| compound | system | theory | remark | result |
|---|---|---|---|---|
| hydrolysis of the Si–O bond of Si(CH$_{3}$)(OH)$_{2}$-OSiH$_{3}$ (a low-k organosilicate cluster model) in aqueous solution | 3 additional explicit water molecules, pure water, associative mechanism | LC-ωPBE-D3(BJ)/SMD//B3LYP-D4 | this method missed its lab check; the change with temperature is unreliable | log10 of the Eyring rate constant per bond (s⁻¹) in pure water at 80 °C -4.8; log10 of the Eyring rate constant per bond (s⁻¹) in pure water at 160 °C -3.3 |
| aqueous-phase H$_{2}$O$_{2}$ oxidation of the Si-Si bond in a Si(GeH$_{3}$)(SiH$_{3}$)(OH)-SiH$_{3}$ cluster representing SiGe | multistep oxidation in 1 M etchant with 3 extra explicit solvent waters | PBE0-D3(BJ)/SMD//B3LYP-D4 | this method missed its lab check; the change with temperature is unreliable | log10 k (Eyring, per bond, k in s⁻¹, 80 °C, 1 M etchant) -2.3 |